Calculated properties

Formula; Space group; Theory; Result
CoMn; R3̄m; r2SCAN+rVV10; "density of states within about 0.2 eV of the Fermi level 1.532 states/eV per atom; mean Fermi velocity 2.681 10⁵ m/s"
HfZrTaN₃; C2/c; HSE; computed band gap 0.0 eV